Relaxed structures from a DFT study of these cases:
- W on Ga's site with added H near the interface of amorphous HfO2 on amorphous InGaZnO4
- W on Ga's site near the interface of amorphous HfO2 on amorphous InGaZnO4

They can include metastable forms and reference structures, such as a clean host or a free molecule. Learned potentials proposed many of the starting structures, and made any amorphous part.

A periodic cell (Ga19HHf40In20O160WZn20, charge +1, net moment 1 μB), relaxed in r2SCAN:
261
Lattice="11 0 0 0 11 0 0 0 26.3517" pbc="T T T"
O 7.819 1.048 0.054
O 6.004 8.384 0.102
In 1.694 9.298 0.242
O 5.137 0.079 0.446
O 4.346 5.704 0.424
Ga 0.809 4.335 0.734
O 3.408 8.257 0.672
In 9.477 2.171 0.911
O 10.291 5.564 0.859
Zn 5.194 2.024 1.014
O 0.211 7.925 1.109
O 7.56 9.778 1.529
Zn 6.955 7.532 1.617
O 7.147 5.449 1.708
In 4.812 9.566 1.825
O 0.713 10.277 1.834
In 1.831 1.04 1.908
In 9.654 9.586 1.86
O 0.699 2.841 1.991
O 1.801 5.364 1.984
Zn 7.237 0.601 2.077
O 3.609 2.154 2.185
In 3.619 6.586 2.22
O 6.595 2.429 2.349
Ga 8.96 5.52 2.257
O 8.784 7.483 2.26
Ga 0.645 6.78 2.496
O 9.253 0.804 2.593
O 9.19 3.659 2.673
O 5.331 7.755 2.792
O 3.167 10.438 2.819
Zn 2.91 3.766 2.921
Zn 6.171 4.225 2.923
O 1.981 7.823 3.151
O 4.47 4.887 3.442
O 5.805 10.87 3.392
O 10.428 5.942 3.633
Ga 1.591 9.609 3.585
Zn 4.184 0.933 3.7
Zn 8.086 2.48 3.842
In 0.079 3.854 3.817
O 10.327 9.304 3.925
O 1.206 0.602 4.075
O 7.671 6.034 4.509
In 9.115 7.636 4.517
In 10.169 0.394 4.574
O 1.973 4.011 4.615
In 5.778 7.23 4.768
Ga 6.811 10.418 4.836
O 6.735 3.378 4.994
O 3.67 6.8 4.984
O 7.289 8.699 4.972
O 8.124 0.779 5.131
O 10.225 2.605 5.228
O 3.715 1.731 5.378
O 2.04 9.406 5.46
In 3.688 4.778 5.557
Ga 7.281 4.886 5.897
Zn 5.408 2.244 5.987
In 1.99 0.658 6.07
Ga 2.984 7.983 6.156
O 5.963 0.153 6.325
O 5.689 5.708 6.378
O 9.969 7.526 6.456
O 10.973 10.763 6.482
O 4.736 8.519 6.714
Zn 0.409 8.821 6.713
Ga 7.773 1.058 6.997
Ga 10.69 3.032 6.96
O 0.146 4.748 7.39
O 8.363 4.979 7.41
Ga 4.826 10.206 7.404
Ga 9.866 6.088 7.536
O 1.832 7.399 7.461
O 6.508 2.344 7.609
O 3.359 4.412 7.611
O 1.017 1.896 7.673
O 3.108 10.802 7.692
O 9.215 2.203 7.816
Zn 5.642 7.094 7.758
O 8.468 10.564 7.786
Zn 1.823 5.547 8.054
In 10.359 0.365 8.407
O 7.182 7.578 8.812
In 7.827 3.533 8.906
O 0.669 9.504 8.872
O 5.542 10.546 9.077
Zn 5.52 1.527 9.177
Zn 2.111 2.298 9.181
Ga 2.402 10.073 9.24
Ga 4.28 4.55 9.267
O 4.558 6.483 9.261
O 10.351 6.581 9.325
In 7.629 9.493 9.382
O 3.999 2.65 9.642
O 6.15 4.576 9.975
Ga 0.185 8.11 9.987
O 3.6 8.885 9.971
O 2.497 5.31 10.125
O 7.032 2.076 10.251
O 2.335 0.497 10.392
O 10.041 0.493 10.455
Ga 3.244 7.072 10.532
In 6.401 6.642 10.553
O 8.989 3.975 10.672
O 1.106 2.775 10.826
Ga 9.709 5.666 10.823
O 9.706 8.893 10.814
Ga 4.958 9.844 10.82
H 9.926 9.881 10.803
In 7.942 0.451 11.246
O 1.533 7.746 11.197
Zn 0.68 0.841 11.419
O 6.156 8.607 11.458
Ga 1.739 4.296 11.594
O 8.295 6.518 11.628
In 3.684 1.684 11.659
Zn 6.868 3.361 11.664
O 5.237 0.347 11.795
O 0.109 5.264 11.942
O 4.51 6.624 11.964
O 3.546 3.753 12.121
In 9.852 3.158 12.456
O 0.528 10.002 12.578
O 3.18 9.204 12.705
O 8.007 2.023 12.81
In 8.754 8.366 12.751
Ga 4.49 5.067 12.897
O 6.282 4.464 13.111
W 1.534 8.561 13.133
O 8.445 10.426 13.085
O 10.953 1.575 13.178
Zn 5.521 8.047 13.249
O 10.737 7.589 13.373
O 2.864 1.026 13.471
O 1.349 3.946 13.572
Zn 7.832 5.758 13.689
O 2.182 6.799 13.76
Zn 10.289 10.833 13.816
O 7.269 7.553 13.914
O 9.462 4.619 13.95
Hf 0.425 5.716 14.127
Zn 3.638 10.393 14.269
Hf 1.535 2.129 14.483
Hf 7.616 0.868 14.599
O 4.393 5.266 14.745
O 4.505 8.386 14.88
O 1.6 9.087 14.892
O 5.791 2.033 14.997
Hf 5.912 4.029 15.287
O 6.539 10.438 15.388
O 9.263 10.989 15.446
O 0.891 0.469 15.727
O 8.497 2.422 15.712
O 7.402 5.238 15.718
Hf 3.438 6.826 15.742
O 0.127 2.941 15.835
O 10.345 6.056 15.831
O 2.892 2.683 15.885
O 1.804 5.517 16.018
Hf 9.305 4.298 16.136
O 3.993 10.712 16.122
Hf 5.667 9.103 16.535
Hf 4.532 1.545 16.604
Hf 10.155 1.3 16.666
Hf 1.084 9.748 16.85
O 7.368 8.115 16.978
O 5.299 3.743 17.091
O 4.973 6.987 17.05
O 2.341 7.913 17.205
O 10.671 8.255 17.199
Hf 1.793 3.502 17.46
Hf 0.584 6.448 17.49
O 10.879 4.386 17.656
O 8.37 4.67 17.893
Hf 6.878 6.12 17.896
O 10.439 10.641 17.891
O 5.778 1.302 18.094
Hf 8.905 8.81 18.161
O 9.27 2.024 18.338
O 2.269 10.39 18.273
O 3.408 2.388 18.351
O 0.952 2.022 18.496
O 5.134 9.588 18.507
O 2.083 5.247 18.641
O 7.899 10.48 18.617
Hf 3.345 8.639 19.114
Hf 5.245 3.236 19.172
O 8.059 7.19 19.156
Hf 9.793 3.817 19.312
O 5.808 5.241 19.284
O 10.518 6.146 19.319
Hf 9.526 0.475 19.691
Hf 2.467 0.947 19.661
O 1.476 7.877 19.721
Hf 6.209 0.135 19.79
O 9.825 8.979 20.009
O 6.827 2.534 20.189
O 4.502 1.268 20.382
Hf 1.285 5.839 20.43
O 8.539 4.793 20.481
O 0.422 0.223 20.591
O 4.131 7.536 20.579
O 2.948 9.994 20.593
O 0.371 4.065 20.718
O 9.603 2.256 20.813
O 4.196 3.879 20.792
Hf 9.158 6.683 20.893
O 7.979 0.192 20.989
Hf 0.583 9.182 21.121
O 2.202 2.067 21.363
O 5.888 9.853 21.459
Hf 4.526 5.747 21.656
Hf 7.514 3.566 21.771
O 0.029 7.04 21.788
Hf 0.309 2.271 21.907
O 7.852 7.824 21.874
O 2.434 5.959 22.047
O 6.415 5.255 22.162
Hf 4.079 2.351 22.317
Hf 4.071 9.246 22.303
Hf 7.818 9.77 22.438
O 1.986 8.717 22.581
O 10.008 9.567 22.577
O 3.959 0.232 22.839
O 8.825 5.539 22.837
O 6.091 2.474 22.885
O 4.971 7.391 23.08
O 4.052 4.314 23.217
O 8.643 2.87 23.322
O 0.539 0.822 23.445
O 0.343 3.418 23.535
Hf 7.17 6.7 23.544
Hf 1.429 7.007 23.513
O 8.45 0.072 24.038
O 7.16 8.734 24.121
O 3.202 2.129 24.281
Hf 9.602 4.42 24.399
Hf 10.332 10.427 24.419
O 6.06 0.303 24.538
O 3.883 9.277 24.512
Hf 7.215 2.016 24.618
O 10.991 6.033 24.601
O 2.861 6.369 24.731
O 5.813 5.814 24.845
Hf 4.062 0.261 24.882
O 0.543 8.627 24.891
Hf 1.142 2.061 25.009
Hf 3.934 4.342 25.194
O 8.411 6.332 25.234
Hf 4.52 7.418 25.329
O 5.49 3.038 25.716
O 8.152 3.617 25.666
Hf 7.198 10.024 25.794
O 10.736 0.795 25.921
O 10.68 3.321 25.928
Hf 10.07 7.265 25.908
O 9.236 9.241 25.92
O 2.191 3.69 26.008
O 2.32 0.393 26.101
Zn 6.788 4.886 26.262

A periodic cell (Ga19HHf40In20O160WZn20, charge +1, net moment 1 μB), relaxed in r2SCAN:
261
Lattice="11 0 0 0 11 0 0 0 26.3517" pbc="T T T"
O 7.805 1.038 0.063
O 5.997 8.383 0.109
In 1.686 9.3 0.224
O 5.128 0.077 0.444
O 4.351 5.703 0.428
Ga 0.828 4.332 0.72
O 3.402 8.263 0.659
In 9.469 2.17 0.891
O 10.314 5.571 0.871
Zn 5.194 2.014 0.998
O 0.188 7.942 1.108
O 7.568 9.767 1.531
Zn 6.952 7.533 1.615
O 7.146 5.446 1.703
In 4.804 9.568 1.819
In 9.66 9.585 1.849
O 0.725 10.278 1.838
In 1.846 1.036 1.902
O 0.722 2.846 1.991
O 1.808 5.365 1.976
Zn 7.241 0.597 2.071
O 3.618 2.153 2.186
Ga 8.959 5.512 2.249
In 3.612 6.595 2.199
O 8.774 7.469 2.282
O 6.579 2.428 2.367
Ga 0.632 6.773 2.475
O 9.256 0.804 2.581
O 9.18 3.652 2.674
O 5.321 7.753 2.794
O 3.176 10.443 2.846
Zn 2.904 3.769 2.897
Zn 6.153 4.23 2.894
O 1.97 7.822 3.127
O 5.812 10.871 3.383
O 4.468 4.882 3.459
O 10.43 5.932 3.629
Ga 1.589 9.605 3.577
Zn 4.207 0.953 3.707
In 0.078 3.854 3.798
Zn 8.054 2.492 3.858
O 10.31 9.311 3.925
O 1.204 0.61 4.073
O 7.656 6.02 4.519
In 9.097 7.629 4.499
In 10.161 0.408 4.563
O 1.972 4.009 4.596
In 5.757 7.236 4.771
Ga 6.816 10.419 4.828
O 3.64 6.811 4.973
O 7.278 8.695 4.967
O 8.121 0.779 5.137
O 6.71 3.346 5.057
O 10.22 2.619 5.208
O 3.719 1.767 5.377
In 3.669 4.796 5.533
O 1.993 9.387 5.457
Ga 7.256 4.876 5.908
In 1.983 0.674 6.054
Zn 5.39 2.208 6.096
Ga 2.965 7.985 6.165
O 5.954 0.143 6.308
O 5.671 5.72 6.366
O 9.958 7.514 6.43
O 10.95 10.81 6.479
O 4.737 8.506 6.684
Zn 0.356 8.853 6.673
Ga 10.673 3.035 6.944
Ga 7.754 1.054 7.017
O 0.137 4.756 7.353
O 8.335 4.969 7.417
Ga 4.846 10.184 7.405
Ga 9.837 6.075 7.511
O 1.831 7.396 7.483
O 1.024 1.927 7.644
O 3.372 4.398 7.556
O 3.112 10.773 7.63
O 6.484 2.284 7.702
O 9.195 2.219 7.776
Zn 5.675 7.111 7.756
O 8.452 10.573 7.829
Zn 1.826 5.523 8.033
In 10.329 0.393 8.434
O 0.591 9.508 8.793
O 7.178 7.593 8.854
In 7.82 3.508 8.952
Zn 2.154 2.237 9.129
Ga 2.358 10.014 9.143
O 5.577 10.454 9.061
Ga 4.307 4.514 9.233
O 4.577 6.436 9.202
O 10.281 6.589 9.285
Zn 5.545 1.415 9.427
In 7.583 9.517 9.453
O 4.022 2.654 9.591
Ga 0.153 8.093 9.893
O 3.585 8.847 9.854
O 6.166 4.565 9.99
O 2.484 5.295 10.046
O 2.268 0.421 10.279
O 7.107 2.081 10.342
O 10.063 0.888 10.426
Ga 3.256 7.043 10.43
O 9.113 3.97 10.592
In 6.386 6.645 10.582
Ga 9.714 5.679 10.822
O 1.453 2.685 10.945
Ga 4.807 9.849 10.858
O 9.834 8.858 10.964
O 1.539 7.733 11.064
In 8.125 0.451 11.274
Zn 0.69 0.751 11.44
O 6.123 8.7 11.447
H 10.401 9.543 11.431
O 5.089 0.53 11.471
In 3.475 1.788 11.629
Ga 1.786 4.356 11.602
O 8.29 6.504 11.641
Zn 6.705 3.296 11.765
O 0.138 5.266 11.906
O 4.531 6.688 11.88
O 3.6 3.887 12.128
In 9.808 3.117 12.412
O 0.507 10.016 12.544
O 3.223 9.291 12.586
O 7.984 2.03 12.864
In 8.846 8.344 12.857
Ga 4.407 5.246 12.979
W 1.642 8.457 12.968
O 8.509 10.431 13.138
O 10.973 1.607 13.181
O 6.197 4.516 13.15
Zn 5.634 8.156 13.264
O 10.809 7.582 13.421
O 2.916 1.015 13.501
O 1.386 3.952 13.555
Zn 7.819 5.711 13.649
O 2.236 6.683 13.591
O 9.483 4.581 13.918
O 7.329 7.536 13.936
Zn 10.437 10.818 13.921
Hf 0.416 5.69 14.121
Zn 3.475 10.312 14.346
Hf 1.575 2.154 14.449
Hf 7.709 0.882 14.667
O 4.365 5.541 14.818
O 4.626 8.47 14.854
O 1.889 8.852 14.958
O 5.844 2.179 15.109
Hf 5.774 4.176 15.344
O 6.562 10.557 15.523
O 9.336 10.981 15.496
O 0.932 0.386 15.648
Hf 3.179 7.139 15.646
O 7.404 5.196 15.665
O 8.632 2.383 15.76
O 2.995 2.76 15.833
O 0.251 2.928 15.845
O 10.265 6.026 15.805
O 1.721 5.612 15.932
Hf 9.25 4.291 16.128
O 3.987 10.708 16.171
Hf 4.555 1.514 16.58
Hf 5.638 9.181 16.621
Hf 10.261 1.312 16.72
Hf 1.001 9.67 16.82
O 7.207 7.972 17.079
O 10.504 8.215 17.158
O 5.421 4.13 17.265
O 4.49 7.472 17.285
O 2.047 7.852 17.268
Hf 1.797 3.488 17.41
Hf 0.466 6.417 17.459
O 10.825 4.334 17.645
O 8.321 4.665 17.924
O 10.444 10.616 17.905
Hf 6.833 6.035 18.032
O 5.815 1.42 18.076
Hf 8.829 8.744 18.208
O 2.236 10.292 18.221
O 3.429 2.39 18.294
O 0.984 1.932 18.358
O 9.287 1.99 18.369
O 2.044 5.216 18.587
O 5.118 9.749 18.585
O 7.868 10.443 18.61
Hf 3.37 8.538 18.967
Hf 5.204 3.254 19.191
O 8.046 7.128 19.226
Hf 9.781 3.79 19.335
O 10.507 6.118 19.338
O 5.723 5.367 19.528
Hf 2.476 0.869 19.625
Hf 9.526 0.426 19.691
Hf 6.196 0.167 19.781
O 1.522 7.838 19.763
O 9.835 8.958 19.999
O 6.8 2.567 20.194
O 4.49 1.274 20.351
Hf 1.307 5.807 20.397
O 8.544 4.772 20.511
O 0.433 0.213 20.563
O 4.159 7.591 20.555
O 2.909 9.976 20.559
O 0.388 4.018 20.686
O 9.607 2.224 20.829
O 4.128 3.861 20.785
Hf 9.183 6.659 20.946
O 7.979 0.189 20.983
Hf 0.65 9.168 21.086
O 2.203 2.018 21.315
O 5.899 9.872 21.462
Hf 4.589 5.761 21.556
Hf 7.505 3.546 21.788
O 0.061 7.008 21.792
Hf 0.325 2.235 21.889
O 7.857 7.817 21.883
O 2.481 5.96 21.997
O 6.431 5.225 22.208
Hf 4.074 9.229 22.228
Hf 4.061 2.345 22.305
Hf 7.815 9.769 22.432
O 1.99 8.707 22.586
O 10.011 9.567 22.562
O 3.951 0.219 22.814
O 6.083 2.439 22.883
O 8.853 5.555 22.851
O 4.992 7.378 23.043
O 4.07 4.297 23.198
O 8.629 2.872 23.344
O 0.556 0.801 23.44
O 0.338 3.393 23.522
Hf 7.17 6.698 23.546
Hf 1.456 6.978 23.475
O 8.446 0.065 24.04
O 7.157 8.727 24.126
O 3.195 2.113 24.267
Hf 9.615 4.408 24.4
Hf 10.335 10.413 24.395
O 6.056 0.291 24.541
O 3.887 9.257 24.486
Hf 7.2 2.009 24.625
O 0.018 6.017 24.598
O 2.883 6.344 24.716
Hf 4.058 0.234 24.848
O 5.817 5.817 24.852
O 0.546 8.615 24.881
Hf 1.146 2.051 24.999
Hf 3.941 4.347 25.163
O 8.421 6.319 25.245
Hf 4.523 7.421 25.307
O 5.504 3.041 25.712
O 8.175 3.599 25.695
Hf 7.201 10.012 25.791
O 10.731 0.793 25.912
O 10.695 3.322 25.929
Hf 10.085 7.259 25.886
O 9.239 9.232 25.912
O 2.205 3.68 25.997
O 2.324 0.383 26.096
Zn 6.797 4.877 26.252

A periodic cell (Ga19HHf40In20O160WZn20, charge +4), relaxed in r2SCAN:
261
Lattice="11 0 0 0 11 0 0 0 26.3517" pbc="T T T"
O 7.928 1.064 0.07
O 6.087 8.427 0.108
In 1.745 9.326 0.273
O 4.458 5.727 0.436
O 5.221 0.12 0.516
Ga 0.862 4.352 0.742
O 3.477 8.284 0.68
O 10.364 5.595 0.847
In 9.578 2.15 0.932
Zn 5.251 2.067 1.007
O 0.226 7.957 1.139
O 7.668 9.788 1.529
O 7.223 5.456 1.615
Zn 7.008 7.518 1.58
In 1.91 1.056 1.935
In 9.721 9.533 1.88
In 4.885 9.576 1.853
O 0.765 10.298 1.89
O 0.764 2.853 2.015
O 1.862 5.386 1.995
Zn 7.272 0.597 2.071
O 3.678 2.184 2.217
Ga 9.022 5.513 2.22
In 3.659 6.617 2.179
O 8.798 7.453 2.323
O 6.603 2.425 2.408
Ga 0.691 6.797 2.513
O 9.238 0.9 2.699
O 9.245 3.679 2.655
Zn 6.18 4.255 2.725
O 5.386 7.737 2.777
O 3.248 10.464 2.849
Zn 2.961 3.81 2.897
O 2.044 7.834 3.16
O 4.566 4.906 3.471
O 5.896 10.846 3.452
O 10.491 5.934 3.644
Ga 1.683 9.624 3.592
Zn 4.297 0.972 3.701
Zn 8.142 2.465 3.81
In 0.118 3.85 3.824
O 10.334 9.269 3.949
O 1.261 0.597 4.113
O 7.705 5.909 4.525
In 9.12 7.582 4.518
In 10.207 0.367 4.567
O 2.028 3.996 4.606
In 5.826 7.063 4.697
Ga 6.852 10.312 4.902
O 3.733 6.778 5.035
O 7.268 8.57 5.046
O 10.252 2.588 5.223
O 6.902 3.148 5.158
O 8.212 0.566 5.306
O 3.787 1.732 5.409
O 2.115 9.404 5.477
In 3.712 4.737 5.559
Ga 7.32 4.75 5.904
In 2.072 0.612 6.072
Zn 5.487 2.129 6.051
Ga 3.049 7.98 6.181
O 6.009 0.05 6.423
O 5.694 5.535 6.355
O 10.994 10.687 6.443
O 9.955 7.472 6.467
Zn 0.433 8.745 6.642
O 4.746 8.477 6.857
Ga 10.693 2.985 6.954
Ga 7.753 0.951 7.095
O 0.149 4.699 7.371
O 8.368 4.872 7.44
O 1.847 7.374 7.436
Ga 9.84 6.015 7.518
Ga 4.869 10.152 7.544
O 3.351 4.338 7.603
O 1.029 1.837 7.676
Zn 5.619 6.944 7.698
O 9.247 2.123 7.842
O 6.497 2.238 7.751
O 3.16 10.805 7.763
Zn 1.819 5.521 7.992
O 8.421 10.604 8.183
In 10.429 0.317 8.316
O 7.175 7.332 8.765
O 0.616 9.483 8.799
In 7.84 3.432 8.949
Zn 2.132 2.134 9.207
Ga 2.353 9.982 9.236
O 5.674 10.514 9.208
Zn 5.518 1.493 9.344
Ga 4.245 4.484 9.256
O 4.56 6.387 9.251
O 10.303 6.506 9.295
In 7.574 9.204 9.384
O 3.997 2.63 9.761
Ga 10.968 8.139 9.898
O 3.651 8.864 9.914
O 6.13 4.442 10.025
O 2.453 5.339 10.049
O 2.277 0.396 10.377
O 10.134 0.373 10.429
O 7.101 1.934 10.364
Ga 3.207 7.087 10.452
In 6.334 6.542 10.557
O 9.404 8.91 10.551
H 9.991 10.375 10.557
O 9.007 3.859 10.684
Ga 9.634 5.592 10.769
O 1.348 2.685 10.946
Ga 4.863 9.921 10.898
O 1.43 7.832 10.997
O 6.301 8.752 11.231
In 8.319 0.79 11.492
Ga 1.683 4.39 11.489
O 8.208 6.425 11.559
Zn 0.819 0.693 11.668
Zn 6.738 3.448 11.735
In 3.453 1.86 11.797
O 0.042 5.185 11.901
O 4.554 6.751 11.907
O 4.954 0.395 11.97
O 3.325 3.964 12.328
In 8.75 8.29 12.549
In 9.853 3.317 12.643
O 3.088 9.225 12.574
O 0.369 9.883 12.635
O 8.332 10.318 12.864
O 10.536 1.427 12.973
O 7.791 2.205 12.955
Ga 4.322 5.295 13.04
W 1.482 8.468 12.977
O 6.088 4.565 13.216
Zn 5.554 8.161 13.168
O 2.095 6.641 13.28
O 10.638 7.534 13.257
O 2.372 1.019 13.373
O 0.796 3.776 13.808
O 7.26 7.686 13.844
Zn 7.587 5.839 13.874
Zn 9.921 10.768 13.942
O 9.218 4.763 13.965
Hf 0.314 5.757 14.133
Zn 3.528 10.454 14.163
Hf 6.942 1.261 14.611
Hf 1.054 1.943 14.624
O 5.09 2.254 14.779
O 1.728 8.702 14.827
O 4.58 8.658 14.766
O 4.36 5.629 14.862
O 0.208 0.128 15.433
O 8.384 0.108 15.369
Hf 5.674 4.103 15.463
O 10.203 2.481 15.599
Hf 3.273 7.245 15.617
O 5.674 10.959 15.642
O 7.474 2.839 15.693
O 1.699 5.909 15.71
O 10.188 6.011 15.833
O 7.191 5.403 15.913
O 2.326 2.476 16.026
O 3.009 10.828 16.008
Hf 9.191 4.204 16.06
Hf 4.273 1.382 16.555
Hf 5.78 9.142 16.642
Hf 9.56 0.921 16.725
Hf 1.237 9.828 16.799
O 4.601 3.593 17.02
O 7.439 8.166 17.029
O 10.661 8.296 17.127
O 4.614 7.564 17.161
O 0.108 4.212 17.349
O 2.186 7.963 17.256
Hf 0.544 6.428 17.361
Hf 2.001 3.462 17.77
O 8.678 4.735 17.892
Hf 7.249 6.114 17.903
O 10.647 10.723 17.898
O 5.76 1.359 17.99
Hf 9.073 8.862 18.229
O 9.341 2.082 18.323
O 3.37 2.034 18.421
O 2.28 10.341 18.404
O 8.145 10.679 18.357
O 2.169 5.347 18.508
O 5.239 9.732 18.507
O 5.993 5.016 18.821
Hf 3.44 8.504 18.973
O 0.968 2.363 19.051
Hf 5.268 3.139 19.082
Hf 10.168 3.796 19.245
O 8.319 7.231 19.216
O 10.707 6.068 19.257
Hf 6.33 0.253 19.746
O 1.528 8.001 19.747
Hf 9.75 0.523 19.751
Hf 2.608 0.784 19.871
O 9.941 9.257 20
O 6.891 2.457 20.117
O 3.907 6.98 20.209
O 8.728 4.691 20.389
Hf 1.573 6.022 20.371
O 4.645 1.235 20.453
O 3.245 9.876 20.607
O 0.63 0.236 20.694
O 4.344 3.877 20.738
O 9.775 2.296 20.817
O 0.531 4.261 20.843
O 8.118 0.172 20.897
Hf 9.348 6.524 20.932
Hf 0.685 9.204 21.189
O 6.029 9.865 21.422
O 2.392 2.071 21.489
Hf 7.667 3.522 21.672
Hf 4.556 5.705 21.743
O 0.162 7.101 21.753
O 8.064 7.795 21.843
Hf 0.497 2.43 21.894
O 6.536 5.25 22.04
O 2.483 5.897 22.149
Hf 4.236 2.37 22.362
Hf 4.222 9.366 22.364
Hf 7.949 9.744 22.379
O 2.129 8.743 22.613
O 10.117 9.572 22.607
O 8.938 5.508 22.788
O 4.098 0.29 22.906
O 6.258 2.48 22.872
O 5.04 7.433 22.925
O 4.165 4.289 23.24
O 8.799 2.869 23.262
O 0.618 0.883 23.474
Hf 7.271 6.703 23.464
Hf 1.538 7.026 23.528
O 0.491 3.47 23.588
O 8.529 0.097 24.011
O 7.209 8.751 24.058
O 3.325 2.155 24.361
Hf 9.718 4.413 24.37
Hf 10.428 10.472 24.419
O 6.15 0.349 24.602
Hf 7.385 2.003 24.569
O 0.084 6.058 24.584
O 4.016 9.317 24.55
O 5.882 5.887 24.783
O 2.972 6.396 24.756
O 0.633 8.662 24.916
Hf 4.166 0.302 24.967
Hf 1.238 2.073 25.032
Hf 3.996 4.362 25.228
O 8.501 6.363 25.162
Hf 4.616 7.462 25.328
O 8.241 3.631 25.591
O 5.579 3.122 25.763
Hf 7.304 10.033 25.776
O 10.75 3.321 25.946
Hf 10.148 7.283 25.868
O 9.304 9.248 25.889
O 10.839 0.793 25.967
O 2.269 3.719 26.055
O 2.412 0.4 26.163
Zn 6.86 4.881 26.159
